Task: estimate the TASK result for interstitial In near the interface of amorphous HfO2 on amorphous In3GaZn2O8 (6.2 Å into the amorphous In3GaZn2O8 from interface 2, bonded to 6 O at charge +3) (remark: one site in one model; shallow levels aren't counted; includes a wider rearrangement of the stack; the defect moves or rebonds away from this site).
Answer: charge state stable throughout the band gap of amorphous In₃GaZn₂O₈ 3 e